DFT results

bare α-Al2O3(0001), surface Al atom (bonded to 3 O, and to Cl of the adsorbate; 0.2 Å above the adsorbate-free surface's top heavy atom; one of 3 alike) beside reacted SiHCl3 (split into Cl2HSi (on Al and O) and Cl (on Al)), coverage 0.73 per nm²
functional: PBEsol ΔSCF on r2SCAN+rVV10 geometries
remark: its lab check passed, but had no case like this; other products may be lower
core-level Al 2p3/2 binding-energy shift (relative to the substrate's own line): 0.33 eV